{"formula": "orthorhombic Sc6NiGa5", "sg": "Cmmm", "xc": "DFT (PBEsol)", "lowest optical phonon at the zone centre (negative if imaginary) [cm⁻¹]": -72.07}
{"formula": "orthorhombic KTlSe3", "sg": "Cmc2_1", "xc": "DFT (PBEsol)", "lowest optical phonon at the zone centre (negative if imaginary) [cm⁻¹]": 26.83}
{"formula": "orthorhombic Sb2Te3", "sg": "Fdd2", "xc": "PET-MAD-S 1.6 (machine-learned potential)", "lowest optical phonon at the zone centre (negative if imaginary) [cm⁻¹]": -38.03}
{"formula": "cubic FeCoGaSi", "sg": "F-43m", "xc": "PET-OMat-S (machine-learned potential)", "lowest optical phonon at the zone centre (negative if imaginary) [cm⁻¹]": 237.6}
{"formula": "orthorhombic LuBiO3", "sg": "Pnma", "xc": "SevenNet-0+D3(BJ) (machine-learned potential)", "lowest optical phonon at the zone centre (negative if imaginary) [cm⁻¹]": 52.65}
{"formula": "CaPtAuAl2", "sg": "P4/nmm", "xc": "PET-OMAD-S (machine-learned potential)", "lowest optical phonon at the zone centre (negative if imaginary) [cm⁻¹]": 41.76}
{"formula": "cubic RuFeIrSi", "sg": "F-43m", "xc": "PET-OMat-S (machine-learned potential)", "lowest optical phonon at the zone centre (negative if imaginary) [cm⁻¹]": 173.1}
{"formula": "monoclinic TiNb2C2", "sg": "C2/c", "xc": "DFT (PBEsol)", "lowest optical phonon at the zone centre (negative if imaginary) [cm⁻¹]": 130.3}
{"formula": "tetragonal CoAgAl2", "sg": "I-4m2", "xc": "PET-OMat-S (machine-learned potential)", "lowest optical phonon at the zone centre (negative if imaginary) [cm⁻¹]": 141.3}
{"formula": "monoclinic Ca5LaN4", "sg": "C2/m", "xc": "DFT (PBEsol)", "lowest optical phonon at the zone centre (negative if imaginary) [cm⁻¹]": 90.11}
{"formula": "tetragonal Pt4Cu5", "sg": "I4/mmm", "xc": "DFT (PBEsol)", "lowest optical phonon at the zone centre (negative if imaginary) [cm⁻¹]": 95.12}
{"formula": "monoclinic FeCo3Pt", "sg": "P2_1/m", "xc": "EAM (force field)", "lowest optical phonon at the zone centre (negative if imaginary) [cm⁻¹]": 91.83}
{"formula": "tetragonal TiNi4Al5", "sg": "P4/mmm", "xc": "PET-OMat-S (machine-learned potential)", "lowest optical phonon at the zone centre (negative if imaginary) [cm⁻¹]": 91.81}
{"formula": "Sc2ZrCoCu2Al3", "sg": "Amm2", "xc": "DFT (PBEsol)", "lowest optical phonon at the zone centre (negative if imaginary) [cm⁻¹]": 129.2}
{"formula": "monoclinic YScN2", "sg": "C2/m", "xc": "PET-MAD-S 1.6 (machine-learned potential)", "lowest optical phonon at the zone centre (negative if imaginary) [cm⁻¹]": 137.0}
{"formula": "Zr2VN3", "sg": "Immm", "xc": "MACE-MPA-0 (machine-learned potential)", "lowest optical phonon at the zone centre (negative if imaginary) [cm⁻¹]": 92.53}
{"formula": "rhombohedral Au2SnSb", "sg": "R-3m", "xc": "DFT (PBEsol)", "lowest optical phonon at the zone centre (negative if imaginary) [cm⁻¹]": 79.98}
{"formula": "rhombohedral MgY4Zn2Al", "sg": "R-3m", "xc": "DFT (PBEsol)", "lowest optical phonon at the zone centre (negative if imaginary) [cm⁻¹]": 80.29}
{"formula": "Zr3RuZn2", "sg": "P-3m1", "xc": "DFT (PBEsol)", "lowest optical phonon at the zone centre (negative if imaginary) [cm⁻¹]": 101.7}
{"formula": "tetragonal CaY2O2", "sg": "I4/mmm", "xc": "DFT (PBEsol)", "lowest optical phonon at the zone centre (negative if imaginary) [cm⁻¹]": 64.93}
{"formula": "rhombohedral Sc2SbS", "sg": "R3m", "xc": "PET-OMAD-S (machine-learned potential)", "lowest optical phonon at the zone centre (negative if imaginary) [cm⁻¹]": 134.9}
{"formula": "orthorhombic Ag2Cu7Al3", "sg": "Imm2", "xc": "EAM (force field)", "lowest optical phonon at the zone centre (negative if imaginary) [cm⁻¹]": 56.64}
{"formula": "orthorhombic SbAsTe3", "sg": "Pnma", "xc": "PET-OMAD-S+D3(BJ) (machine-learned potential)", "lowest optical phonon at the zone centre (negative if imaginary) [cm⁻¹]": 24.15}
{"formula": "Ni4Zn3Ge", "sg": "I4/mmm", "xc": "DFT (PBEsol)", "lowest optical phonon at the zone centre (negative if imaginary) [cm⁻¹]": 146.3}
{"formula": "tetragonal KLi2SbSe4", "sg": "I-42m", "xc": "PET-OMAD-S (machine-learned potential)", "lowest optical phonon at the zone centre (negative if imaginary) [cm⁻¹]": 31.84}
{"formula": "orthorhombic TaWMo2", "sg": "Imm2", "xc": "EAM (force field)", "lowest optical phonon at the zone centre (negative if imaginary) [cm⁻¹]": 124.9}
{"formula": "LaN2", "sg": "C2/c", "xc": "DFT (PBEsol)", "lowest optical phonon at the zone centre (negative if imaginary) [cm⁻¹]": 104.2}
{"formula": "Ti5AlPb2", "sg": "I4/mcm", "xc": "PET-MAD-S 1.6 (machine-learned potential)", "lowest optical phonon at the zone centre (negative if imaginary) [cm⁻¹]": 55.24}
{"formula": "rhombohedral V2Pd2C", "sg": "R-3m", "xc": "DFT (PBEsol)", "lowest optical phonon at the zone centre (negative if imaginary) [cm⁻¹]": 75.86}
{"formula": "monoclinic Sb2SeTe2", "sg": "C2/m", "xc": "SevenNet-l3i5+D3(BJ) (machine-learned potential)", "lowest optical phonon at the zone centre (negative if imaginary) [cm⁻¹]": 31.50}
{"formula": "tetragonal TaNb3Ru4", "sg": "P4/mmm", "xc": "PET-OMAD-S (machine-learned potential)", "lowest optical phonon at the zone centre (negative if imaginary) [cm⁻¹]": 46.13}
{"formula": "tetragonal Pt2AuZn3", "sg": "P4/mmm", "xc": "DFT (PBEsol)", "lowest optical phonon at the zone centre (negative if imaginary) [cm⁻¹]": 48.01}